First-principles data

At the PET-OMAD-S (machine-learned potential) level, ScPtP (P-6m2, hexagonal) shows an E_form of -1.3 eV per atom.
At the MS-PBEl level, LaSc2Ga2 (I4/mmm, tetragonal) shows an E_form of -0.5 eV per atom.
According to LDA, Ti8In (I4/mmm, tetragonal) (remark: doubtful: it includes the strain energy of another functional's geometry) has an E_form of 0.0 eV per atom.
According to LDA, ZnMn2SnO6 (R3) (remark: doubtful: it includes the strain energy of another functional's geometry) has an E_form of -1.8 eV per atom.
According to OFR2, CaAu3B (P-6m2, hexagonal) (remark: doubtful: it includes the strain energy of another functional's geometry) has an E_form of -0.1 eV per atom.
According to r²SCAN, CaO3 (Aea2) has an E_form of -1.6 eV per atom.
According to r²SCAN, Pb2SiGe3 (Imm2, orthorhombic) has an E_form of 0.2 eV per atom.
According to rMS-RPBEl, YCu2GeSi (I4mm, tetragonal) has an E_form of -0.6 eV per atom.
According to LDA, V6RhSi (Pm-3, cubic) has an E_form of -0.4 eV per atom.
According to r2SCAN+SOC, V8Ir (I4/mmm, tetragonal) has an E_form of -0.3 eV per atom.
According to SevenNet-0 (machine-learned potential), K2TaRuO6 (Fm-3m, cubic) (remark: not the ground state) has an E_form of -2.0 eV per atom.
According to r²SCAN, MgAgF4 (I4/mcm) has an E_form of -2.4 eV per atom.
At the PET-OMat-S (machine-learned potential) level, Au4Li (I4/mmm, tetragonal) shows an E_form of -0.2 eV per atom.
According to LDA, Ba4SrAu2S7O (Cm) (remark: doubtful: it includes the strain energy of another functional's geometry) has an E_form of -1.6 eV per atom.
According to optB88-vdW, Pt4AgCu5 (Pmmm, orthorhombic) (remark: doubtful: it includes the strain energy of another functional's geometry) has an E_form of -0.1 eV per atom.
At the HSE06 level, Ca4Sn2SeS7 (Pm) shows an E_form of -1.5 eV per atom.